Simulation summary

zinc-blende GaP (F-43m), interstitial C, charge +1, 1 unpaired electron, no free-carrier scattering, 1e20 defects/cm³ / PBEsol (partly with r2SCAN force constants) + T-matrix and Boltzmann transport (remark: the same calculation in r2SCAN missed its lab check on dopants that give free carriers; the defect's scattering is probably a little low; leaves out scattering by the defect's spin or reorientation; from a small supercell, whose images affect the defect strongly) / lattice thermal conductivity at 300 K (free paths limited by boundaries to 20 nm) 5.95 W/(m K) / lattice thermal conductivity at 300 K (free paths limited by boundaries to 100 nm) 11.4 W/(m K) / lattice thermal conductivity at 300 K (free paths limited by boundaries to 1000 nm) 19.0 W/(m K)
3C-SiC (F-43m), Li on C's site, charge +1, 2 unpaired electrons, Li relaxed off the site, like an interstitial beside a vacancy, no free-carrier scattering, 1e20 defects/cm³ / PBEsol (partly with r2SCAN force constants) + T-matrix and Boltzmann transport (remark: the same calculation in r2SCAN missed its lab check on dopants that give free carriers; the defect's scattering is probably a little low; leaves out scattering by the defect's spin or reorientation; may not be converged in the phonon mesh; from a small supercell, whose images affect the defect strongly; rough, as an atom is too loosely held to be harmonic; sensitive to a small gap between the defect's levels) / lattice thermal conductivity at 300 K (free paths limited by boundaries to 20 nm) 25.9 W/(m K) / lattice thermal conductivity at 300 K (free paths limited by boundaries to 100 nm) 48.6 W/(m K) / lattice thermal conductivity at 300 K (free paths limited by boundaries to 1000 nm) 64.2 W/(m K)